{"compound": "monoclinic Sr₂CeCu₂S₅", "space_group": "C2/m, monoclinic", "method": "r²SCAN", "splitting of the top two valence bands [eV]": 0.00}
{"compound": "TiTaSbO6", "space_group": "P-1", "method": "r²SCAN", "splitting of the top two valence bands [eV]": 0.30}
{"compound": "hilgardite-type Pb₂B₅O₉I", "method": "r²SCAN", "splitting of the top two valence bands [eV]": 0.00}
{"compound": "rhombohedral MgCdSeS", "space_group": "R3m, rhombohedral", "method": "r2SCAN+rVV10", "splitting of the top two valence bands [eV]": 0.00}
{"compound": "KHfSe2F", "space_group": "P21/m", "method": "r2SCAN+rVV10", "splitting of the top two valence bands [eV]": 0.20}
{"compound": "tetragonal SrCa₂BiP", "space_group": "P4/mmm, tetragonal", "method": "r2SCAN+rVV10", "splitting of the top two valence bands [eV]": 0.00}
{"compound": "orthorhombic TlCu₂Br₃", "space_group": "Cmcm, orthorhombic", "method": "r2SCAN+rVV10", "splitting of the top two valence bands [eV]": 0.03}
{"compound": "monoclinic Cs₂Rb₃AgCl₆", "space_group": "C2/m, monoclinic", "method": "r2SCAN+rVV10", "splitting of the top two valence bands [eV]": 0.63}
{"compound": "tetragonal Zr₂FePtBi₂", "space_group": "I-42d, tetragonal", "method": "r²SCAN", "splitting of the top two valence bands [eV]": 0.00}
{"compound": "monoclinic KCaI₂Br", "space_group": "P2₁/m, monoclinic", "method": "r2SCAN+rVV10", "splitting of the top two valence bands [eV]": 0.15}
{"compound": "hexagonal Pr₃WO₆(BO₃)", "space_group": "P6₃, hexagonal", "method": "r²SCAN", "splitting of the top two valence bands [eV]": 0.00}
{"compound": "triclinic C₁₁H₈BrN₃O", "space_group": "P-1, triclinic", "method": "r2SCAN+rVV10", "splitting of the top two valence bands [eV]": 0.31}
{"compound": "monoclinic CsRb₂Sn₂F₇", "space_group": "C2/m, monoclinic", "method": "r²SCAN", "splitting of the top two valence bands [eV]": 0.45}
{"compound": "monoclinic CaSn₅Se₆", "space_group": "C2/m, monoclinic", "method": "r2SCAN+rVV10", "splitting of the top two valence bands [eV]": 0.36}
{"compound": "monoclinic PdSiS₃", "space_group": "C2/m, monoclinic", "method": "r2SCAN+rVV10", "splitting of the top two valence bands [eV]": 0.14}
{"compound": "tetragonal SrGa₂O₄ (strontium gallate)", "space_group": "I-42d, tetragonal", "method": "r²SCAN", "splitting of the top two valence bands [eV]": 0.00}
{"compound": "monoclinic AgV₂O₆H", "space_group": "C2/c, monoclinic", "method": "r²SCAN", "splitting of the top two valence bands [eV]": 0.05}
{"compound": "cubic Sr₂BiScO₆", "space_group": "Fm-3m, cubic", "method": "r²SCAN", "splitting of the top two valence bands [eV]": 0.00}
{"compound": "tetragonal Ba₂Se₃", "space_group": "I4₁md, tetragonal", "method": "r2SCAN+rVV10", "splitting of the top two valence bands [eV]": 0.27}
{"compound": "Cs4Au2BiP", "space_group": "Amm2", "method": "r2SCAN+rVV10", "splitting of the top two valence bands [eV]": 0.75}
{"compound": "okayamalite (Ca₂SiB₂O₇)", "method": "r²SCAN", "splitting of the top two valence bands [eV]": 0.00}
{"compound": "triclinic PdC₈O₂N₂H₁₀I₂", "space_group": "P-1, triclinic", "method": "r2SCAN+rVV10", "splitting of the top two valence bands [eV]": 0.23}
{"compound": "orthorhombic Ba₃InBi₃", "space_group": "Cmce, orthorhombic", "method": "r2SCAN+rVV10", "splitting of the top two valence bands [eV]": 0.01}
{"compound": "monoclinic La(SO₄)Br", "space_group": "C2/m, monoclinic", "method": "r²SCAN", "splitting of the top two valence bands [eV]": 0.67}